First-principles data

| Crystal | Space group | System | Functional | Remark | Result |
|---|---|---|---|---|---|
| CsTlSnCl6 | F-43m | - | DFT-LDA | - | mean electron mass 0.34 m_e |
| Ni<sub>2</sub>Si(110) surface | #225 | 16.9 Å slab | r2SCAN meta-GGA | doubtful: it includes the strain energy of another functional's geometry | surface energy 1.7 J/m2 |
| rutile-type ZrO<sub>2</sub> | #136 | neutral vacancy on the oxygen sublattice (VO), 24-atom cell, O-rich growth conditions | SevenNet-l3i5 (machine-learned potential) | - | defect formation energy 6.4 eV |
| Al2CTe | R3m | (11-20) surface, 5.4 Å film | MACE-MPA-0+D3(BJ) (machine-learned potential) | - | surface energy 0.9 J/m2 |